Mo<sub>3</sub>S<sub>2</sub>Se<sub>2</sub>Te<sub>2</sub> (P3m1) was studied in LDA+SOC (remark: doubtful: it includes the strain energy of another functional's geometry), where its ΔE<sub>f</sub> equals -0.45 eV per atom.

Within vdW-DF-cx, ordered CsSr<sub>0.5</sub>Ca<sub>0.5</sub>IBr<sub>2</sub> (I4/mmm) is found to have a ΔE<sub>f</sub> of -2.40 eV per atom.

ZnAuPd (I4mm) was studied in r²SCAN, where its ΔE<sub>f</sub> equals -0.36 eV per atom.

Within GGA-PBEsol, Zn<sub>4</sub>YMg (P6/mmm) is found to have a ΔE<sub>f</sub> of -0.30 eV per atom.

CaSiTeO<sub>6</sub> (P-6c2) was studied in r²SCAN, where its ΔE<sub>f</sub> equals -2.30 eV per atom.

Sr3InO (Pm-3m) was studied in HSE, where its ΔE<sub>f</sub> equals -1.31 eV per atom.

Within HSE, SnHgPb<sub>2</sub>Se<sub>4</sub> (R-3m) is found to have a ΔE<sub>f</sub> of -0.42 eV per atom.

Within MACE-MPA-0+D3(BJ) (machine-learned potential), Ba<sub>2</sub>RbSbO (P4/mmm) is found to have a ΔE<sub>f</sub> of -1.51 eV per atom.

Within SevenNet-l3i5 (machine-learned potential), ordered Hf<sub>0.75</sub>Zr<sub>0.25</sub>Ta<sub>0.5</sub>Nb<sub>0.5</sub>Ge (C2) is found to have a ΔE<sub>f</sub> of -0.61 eV per atom.

Al<sub>2</sub>Ga<sub>4</sub>AsP<sub>5</sub> (Cm) was studied in optPBE-vdW, where its ΔE<sub>f</sub> equals -0.49 eV per atom.

Within SevenNet-0 (machine-learned potential), CaLa2Hg3 (P4/mmm) is found to have a ΔE<sub>f</sub> of -0.52 eV per atom.

Within DFT-LDA, Al<sub>3</sub>Co<sub>2</sub>Ir (Cmmm) (remark: doubtful: it includes the strain energy of another functional's geometry) is found to have a ΔE<sub>f</sub> of -0.75 eV per atom.

NaBeP (P-6m2) was studied in PET-OMAD-S (machine-learned potential), where its ΔE<sub>f</sub> equals -0.43 eV per atom.

Within r²SCAN, Al<sub>3</sub>CuLu<sub>2</sub> (P3m1) is found to have a ΔE<sub>f</sub> of -0.46 eV per atom.

InMgZr<sub>2</sub> (I4/mmm) was studied in HSE, where its ΔE<sub>f</sub> equals -0.21 eV per atom.

Within GGA-PBEsol, ordered Mg<sub>0.5</sub>Cd<sub>0.5</sub>S<sub>0.5</sub>Se<sub>0.5</sub> (R3m) is found to have a ΔE<sub>f</sub> of -0.96 eV per atom.

Cu<sub>2</sub>RuW (I-4m2) was studied in PET-OMat-S (machine-learned potential), where its ΔE<sub>f</sub> equals 0.19 eV per atom.

Ir<sub>2</sub>NiCo<sub>9</sub> (P-62m) was studied in r²SCAN, where its ΔE<sub>f</sub> equals -0.01 eV per atom.

W<sub>3</sub>Hf<sub>2</sub>Ta (P4/mmm) was studied in HSE, where its ΔE<sub>f</sub> equals 0.21 eV per atom.

Within r²SCAN, Sc<sub>2</sub>MgSeSTe<sub>2</sub> (P1) is found to have a ΔE<sub>f</sub> of -1.40 eV per atom.

Hg3AsClI2 (Pm, No. 6) was studied in PBEsol+SOC, where its ΔE<sub>f</sub> equals -0.37 eV per atom.

AlAu<sub>4</sub> (I4/m) was studied in r²SCAN, where its ΔE<sub>f</sub> equals -0.19 eV per atom.

In<sub>2</sub>BNAs<sub>2</sub> (P3m1) was studied in GGA-PBEsol, where its ΔE<sub>f</sub> equals 0.07 eV per atom.

Within r²SCAN, CdHg3S4 (I-42m) is found to have a ΔE<sub>f</sub> of -0.38 eV per atom.

CuGaAl (F-43m) was studied in GGA-PBEsol, where its ΔE<sub>f</sub> equals -0.16 eV per atom.

Within SCAN+rVV10, Zr<sub>2</sub>ScGe<sub>6</sub> (P6/mmm) (remark: doubtful: it includes the strain energy of another functional's geometry) is found to have a ΔE<sub>f</sub> of -0.28 eV per atom.

Within GGA-PBEsol, Hf4PdHg (P4/mmm) is found to have a ΔE<sub>f</sub> of -0.37 eV per atom.

Within HSE, In2Al3As4Sb (R3m) (remark: doubtful: it includes the strain energy of another functional's geometry) is found to have a ΔE<sub>f</sub> of -0.44 eV per atom.

NaLiSO<sub>4</sub> (I-4) was studied in PBEsol+D3, where its ΔE<sub>f</sub> equals -1.95 eV per atom.

TiSn3Se8 (P2/m) was studied in DFT-LDA (remark: doubtful: it includes the strain energy of another functional's geometry), where its ΔE<sub>f</sub> equals -0.48 eV per atom.

Cu<sub>6</sub>Zn<sub>2</sub>MgBa<sub>3</sub> (C2/m) was studied in r²SCAN, where its ΔE<sub>f</sub> equals -0.09 eV per atom.

Within r²SCAN, CuNiBa<sub>2</sub> (R3m) is found to have a ΔE<sub>f</sub> of 0.00 eV per atom.